formula; space group; system; functional; remark; result
RhPtGe; F-43m; (110) surface, 6.1 Å film; HSE06; -; WF 5.28 eV
L12 Pd3V; -; Cd_{Pd}, substituted fraction x = 1/24; r2SCAN; not the ground state; largest atomic spin magnetic moment 1.894 μB